[r2SCAN meta-GGA] SnAlCu14 (Amm2), V_Cu^× defect (site 7 of 7), 48 atoms per supercell: mean outward shift of the defect site's first shell of neighbours = -0.024 Å, largest shift of a host atom = 0.285 Å
[GGA-PBEsol] YZr2N3 (I4/mmm), C substituting for N (next to 1 Y and 5 Zr), 1 in 15: substitution energy = 1.80 eV
[r2SCAN meta-GGA] In3P2As (Pmm2): computed band gap = 0.66 eV
[HSE06 hybrid DFT] Ag4PdSr (F-43m), V_Ag^× defect, 24 atoms per supercell: density of states within about 0.4 eV of the Fermi level = 0.260 states/eV per atom
[SOGGA] Ca4N2ClI (R-3m) (remark: doubtful: it includes the strain energy of another functional's geometry): formation energy = -1.45 eV per atom
[r2SCAN meta-GGA] Zr2AsN (P4/mmm), (110) surface plane, 7.6 Å slab: surface energy = 0.03 J/m²
[r²SCAN+rVV10] PbHgNaSb (F-43m): formation energy = -0.21 eV per atom
[r2SCAN meta-GGA] Al4GaN5 (I4/m), (110) surface plane, 18.3 Å slab: ionization energy = 5.29 eV
[r2SCAN meta-GGA] ZnCrTi2 (P4/mmm): volume = 14.6 Å³ per atom
[r²SCAN+SOC] Cu11Sb3 (Pm), neutral Cu-on-Sb antisite (site 1 of 3), 28-atom cell, Cu-rich (remark: doubtful: it includes the strain energy of another functional's geometry): formation energy = 0.35 eV
[DFT-LDA] CdAg2SiSSe3 (Cm), (010) surface plane, 12.2 Å slab: electron affinity = 4.89 eV
[PET-OMat-S (machine-learned potential)] Hf2Mg2SbAs (Cmcm): bulk modulus = 68 GPa